First-principles data

| Formula | Space group | System | Functional | Remark | Result |
|---|---|---|---|---|---|
| thallium indium titanium chloride Tl2InTiCl6 | R-3 | Br_Cl center, 1 in 18 | HSE06 | - | calculated electronic gap between occupied and empty levels 2.595 eV; net spin magnetic moment per cell 3 μB; maximum atom-resolved spin moment 0.873 μB |
| C1 Si4 | C2 | neutral V_Si center (site 2 of 5), 40-atom cell | PBEsol | doubtful: the cell isn't fully relaxed | calculated electronic gap between occupied and empty levels 0.000 eV |
| Cd3 Hg3 S4 Se2 | P3m1 | As_Se center (next to 4 Cd), 1 in 6 | SCAN+rVV10 | doubtful: the moment doesn't fit the electron count, so bands are partly filled on this k-mesh | calculated electronic gap between occupied and empty levels 0.000 eV |
| Al1 In2 P1 Sb2 | P3m1 | - | vdW-DF3-opt1 | - | calculated electronic gap between occupied and empty levels 0.000 eV |
| Mg2Al4Si5O18 | Cccm | neutral Al vacancy (site 2 of 2), 58-atom cell | evGW0@r²SCAN | - | calculated electronic gap between occupied and empty levels 3.018 eV |
| lead selenide PbSe2 | I4/mcm | In_Pb center, 1 in 8 | rMS-RPBEl | - | calculated electronic gap between occupied and empty levels 0.000 eV |
| H4 O4 P2 Zn1 | Pmma | neutral P_i center, 44-atom cell | HSE06+D3(BJ) | - | calculated electronic gap between occupied and empty levels 2.582 eV; net spin magnetic moment per cell 1 μB; maximum atom-resolved spin moment 0.398 μB |
| CuAlTe2 | I-42d | Nb substituting for Cu, 1 in 8 | PBEsol | doubtful: the moment doesn't fit the electron count, so bands are partly filled on this k-mesh | calculated electronic gap between occupied and empty levels 0.000 eV |
| chalcostibite CuSbS2 | - | vanadium substitutional on Cu, 1 in 8 | r2SCAN | - | calculated electronic gap between occupied and empty levels 0.000 eV |
| Ge11 Si1 | C2 | Ga_Ge center (site 1 of 6), 1 in 44 | rev-vdW-DF2 | - | calculated electronic gap between occupied and empty levels 0.000 eV |
| Ga6 P5 Sb1 | P3m1 | - | SOGGA | - | calculated electronic gap between occupied and empty levels 0.000 eV |
| open-framework Si (Si24) | - | Ag_Si center (site 1 of 3), 8.33% Ag | HSE06 | - | calculated electronic gap between occupied and empty levels 0.000 eV |
| As5 Ga5 In1 Sb1 | Pm | neutral As_i center, 24-atom cell | LDA | - | calculated electronic gap between occupied and empty levels 0.000 eV |
| kesterite Cu2ZnSnSe4 | - | - | HSE06 | - | calculated electronic gap between occupied and empty levels 0.802 eV |
| Pb4S3Se | P2/m | neutral S vacancy (site 2 of 3), 32-atom cell | rVV10 | - | calculated electronic gap between occupied and empty levels 0.000 eV |
| ilmenite CdSnO3 | R-3 | Rh_Sn center, 1 in 8 | HSE06 | - | calculated electronic gap between occupied and empty levels 1.794 eV; net spin magnetic moment per cell 1 μB; maximum atom-resolved spin moment 0.739 μB |
| S4 Sn3 Te4 Ti1 | Cm | - | HSE06 | - | calculated electronic gap between occupied and empty levels 0.000 eV |
| B3 N6 Na1 Sr4 | Im-3m | neutral B_N center, 28-atom cell | EV93 | - | calculated electronic gap between occupied and empty levels 1.030 eV |
| Al3 As2 Sb1 | P6_3mc | neutral V_As center (site 2 of 2), 48-atom cell | AM05 | - | calculated electronic gap between occupied and empty levels 0.000 eV |
| lithium tin arsenide LiSnAs | R-3m | neutral V_Sn center, 24-atom cell | HSE06 | - | calculated electronic gap between occupied and empty levels 0.000 eV |
| radium magnesium molybdenum oxide Ra2MgMoO6 | Fm-3m | neutral V_Ra center, 30-atom cell | HSE06 | - | calculated electronic gap between occupied and empty levels 0.599 eV; net spin magnetic moment per cell 2 μB; maximum atom-resolved spin moment 0.625 μB |
| lithium strontium silver oxide LiSr2AgO4 | P4/mmm | neutral Ag_Li center, 32-atom cell | HSE06 | doubtful: the run may have ended in a false, metastable or unconverged electronic or spin state | calculated electronic gap between occupied and empty levels 0.000 eV; net spin magnetic moment per cell 0.000 μB; maximum atom-resolved spin moment 0.192 μB |
| Cd1 Se1 Te7 Zn7 | Pm | neutral Zn_Te center (site 6 of 7), 32-atom cell | optB88-vdW | - | calculated electronic gap between occupied and empty levels 0.000 eV |
| SiSb4Te7 | P-3m1 | P substituting for Si, 1 in 4 | HSE06 | - | calculated electronic gap between occupied and empty levels 0.000 eV |
| Ge5 Sn1 Te6 | Pm | neutral V_Te center (site 3 of 4), 24-atom cell | LDA | - | calculated electronic gap between occupied and empty levels 0.000 eV |
| BaMgLa2O5 | Immm | Cs substituting for Ba, 1 in 5 | HSE06 | doubtful: the run may have ended in a false, metastable or unconverged electronic or spin state | calculated electronic gap between occupied and empty levels 0.000 eV |
| chalcopyrite CuInSe2 | I-42d | Au_Cu center, 1 in 8 | r2SCAN | - | calculated electronic gap between occupied and empty levels 0.000 eV |
| Sn5Se4 | P21/c | neutral Sn vacancy (next to 3 Se and 3 Sn), 36-atom cell | TM | - | calculated electronic gap between occupied and empty levels 0.000 eV |
| Cd2 P3 Sb1 Sn2 | C2 | Se_P center (site 2 of 2), 1 in 12 | BEEF-vdW | - | calculated electronic gap between occupied and empty levels 0.000 eV |
| Y4CSn2 | I4/mmm | Sb substituting for Sn, 1 in 10 | r²SCAN+SOC | - | calculated electronic gap between occupied and empty levels 0.000 eV |
| alpha-As2Te3 | C2/m | Bi substituting for Te (site 1 of 3), 16.7% Bi | HSE06+D3(BJ) | - | calculated electronic gap between occupied and empty levels 0.000 eV |
| gallium lead bromide Ga2PbBr6 | R3 | neutral V_Br center (site 2 of 2), 36-atom cell | HSE06+D3(BJ) | - | calculated electronic gap between occupied and empty levels 1.293 eV; net spin magnetic moment per cell 1 μB; maximum atom-resolved spin moment 0.208 μB |